DFT results

r2SCAN meta-GGA gives an O atom (bonded to 1 In, 1 Ga and 2 Zn; 2.87 Å from the defect) at interstitial H (charge +1; as a hydroxyl; nearest metals Zn at 2.4 Å, Zn at 2.5 Å, In at 2.6 Å, Zn at 2.7 Å and Zn at 3.0 Å) in In-Ga-Zn oxide (amorphous, 1:3:2 metal atomic ratio) (remark: not checked against measurements; a learned potential made the glass; without the cell's charged background, about 0.2 eV higher per unit of positive charge; with the core hole its sign may differ) an O 1s binding energy shift without final-state effects, relative to the O average in the defect-free film of 0.17 eV and an initial-state O 1s core-level binding energy shift relative to the same atom in the defect-free structure of 0.10 eV.

B3LYP-D4/C-PCM gives the first intermediate in the aqueous oxidation of the Si-Si bond of SiF3-SiH3 (a cluster model of silicon) by HO2⁻ (3 further explicit waters, etchant at 1 mol/L, multistep oxidation; at this point: adduct) a distance between the central Si and the leaving Si of 2.345 Å, a Si–O bond distance (new bond) of 1.869 Å and an angle θ between the newly formed bond and the bond to the leaving group (LG) of 92 °.